Simulation summary

crystal, space group, case, theory, remark, result
Hf3Ti3Ge2Si, P31m, "neutral Hf-on-Ti antisite, 27-atom cell", mBEEF, -, density of states within about 0.4 eV of the Fermi level 0.600 states/eV per atom
HfN6Zr5, P-6m2, "Sc(Zr) (site 1 of 3), 1/20 substitution", HSE06, -, density of states within about 0.4 eV of the Fermi level 0.201 states/eV per atom
AuGaZn4, P4/mmm, -, r2SCAN, -, density of states within about 0.4 eV of the Fermi level 0.226 states/eV per atom
FeCoPtNi, Pmmm, "Cu substituting for Co, 25% Cu", r2SCAN+rVV10, -, density of states within about 0.4 eV of the Fermi level 0.499 states/eV per atom; spin polarisation near the Fermi level -43.69 %; net spin moment of the cell 22.26 μB; largest spin moment on one atom 3.185 μB
CuHf4Zn3, P4/mmm, "neutral Va(Zn) (site 1 of 2), calculated in a cell of 32 atoms", r2SCAN+SOC, -, density of states within about 0.4 eV of the Fermi level 0.800 states/eV per atom
Cr12IrRh3, Fm-3, -, revTPSS, -, density of states within about 0.4 eV of the Fermi level 1.414 states/eV per atom
CGe2Si2, Imm2, -, PBEsol, doubtful: it relaxed to a cell whose proportions differ from the given one's by over 8%, density of states within about 0.4 eV of the Fermi level 0.133 states/eV per atom
Zr2Pt3S5Se5, P3m1, "I substituting for Se (site 5 of 5), 1 in 15", rVV10, -, density of states within about 0.4 eV of the Fermi level 0.230 states/eV per atom
RhAu2Bi4, C2/m, "neutral Bi-on-Rh antisite, 28-atom cell", HISS, -, density of states within about 0.4 eV of the Fermi level 0.388 states/eV per atom
Au, Fm-3m, "Ge substituting for Au, 1 in 27", LDA (VWN), doubtful, density of states within about 0.4 eV of the Fermi level 0.286 states/eV per atom
Ba2RuIrGa6, Fm-3m, "Hg substituting for Ga, 1 in 24", MS0, -, density of states within about 0.4 eV of the Fermi level 0.387 states/eV per atom
ReSiTa, P31m, "Nb(Ta), 1/9 substitution", optB86b-vdW, -, density of states within about 0.4 eV of the Fermi level 0.581 states/eV per atom